HSE06 predicts that the Fr2ScInCl6(110) surface (#225) (slab thickness = 7.7 Å) has a VBM depth below vacuum of 6.84 eV.
rVV10 predicts that a 2D sheet of Sb2SSeTe (#12) (3-layer-thick film) has a VBM depth below vacuum of 5.08 eV.
WC gives the ScBiSe3(010) surface (#11) (slab thickness = 7.9 Å) a VBM depth below vacuum of 5.58 eV.
HSE06 predicts that the KTlS(100) surface (#11) (slab thickness = 22.2 Å) has a VBM depth below vacuum of 3.71 eV.